crystal & system & theory & remark & pre-recoil average Bader net charge of the silicon atoms bonded to it [e] \\
\hline
Cl-passivated 2×1 Si(100) surface with each dimer atom capped by a single Cl & recoil ejection of Cl from the surface, outermost Cl coordinated to 1 Si of the surface, kicked straight out along the normal, lateral cell area 1.18 nm², 0 K & r2SCAN meta-GGA & Bader's method divides the host's own bonds unreliably & 0.67 \\